Computed values

ordered Ge6.5Si0.5C (Cm), ε = -3% along [001], all other strain components zero by HISS (remark: doubtful: the k-points may have missed a band edge, or a crossing of bands) => calculated E_g^dir 0.158 eV
Pd9Ni2Au (P4/mmm), at 6 GPa by mBEEF => DOS within ~0.4 eV of E_F 1.056 states/eV per atom, spin polarisation of the electronic states near the Fermi level -42.35 %, largest atomic spin magnetic moment 1.072 Bohr magnetons
ScVB2O6 (R-3) by hybrid DFT (HSE06) (remark: doubtful) => directional harmonic mean hole mass ⟨1/m_h*⟩⁻¹ 3.412 m0
TiAg (R-3m) by DFT (PBEsol) => DOS within ~0.2 eV of E_F 1.297 states/eV per atom, average v_F 3.222 10⁵ m/s, total-energy difference E − E_P4/mmm 69.23 meV/atom
Nb2Rh2AlSb (I-42d) by hybrid DFT (HSE06) => compression modulus 180 GPa
KH2PO3Te (Cm) by DFT (PBEsol) (remark: doubtful) => directional harmonic mean hole mass ⟨1/m_h*⟩⁻¹ 1.632 m0
In2B2NAs3 (Amm2) by hybrid DFT (HSE06) => DOS within ~0.2 eV of E_F 0.323 states/eV per atom
RuTeCl (P1) by optB88-vdW (remark: doubtful: it includes the strain energy of another functional's geometry) => ΔE_f -0.29 eV per atom
KCaTa2O6 (Cmmm) by DFT (r2SCAN) => cell volume per atom 12.7 A^3/atom
PoAsBr (P3m1) by HSE06+D3(BJ) => calculated band-gap energy 0.41 eV
Cu6SnO8 (Fm-3m), at 1.5 GPa by DFT (r2SCAN) => lattice parameter a 9.121 Å, theoretical density 5.496 g/cm^3, mean nearest-neighbor separation 1.929 Å, shortest Sn–X distance (X in the first shell) 2.214 Å, maximum first-shell bond length around tin 2.214 Å, (V − V_0)/V_0 -0.952 %
La2Pt3Ag3 (Amm2) by DFT-LDA => cell volume per atom 20.0 A^3/atom
Mg3Y4Sn (R-3m), -1.6% [11-20] uniaxial strain by PET-OMAD-S (machine-learned potential) => strain energy per atom 0.970 meV/atom, axial stress under uniaxial loading (tensile positive) -0.732 GPa
PbH4 (I-43m) by HSE06+D3 (remark: doubtful: two programs disagree under rev-vdW-DF2) => cell volume per atom 18.9 A^3/atom
Sc4Ag2ZnAl (R-3m) by hybrid DFT (HSE06) => compression modulus 82 GPa
ordered Ag2CdSi0.5Ge0.5Se2Te2 (C2) by M06-2X => calculated E_g^dir 3.785 eV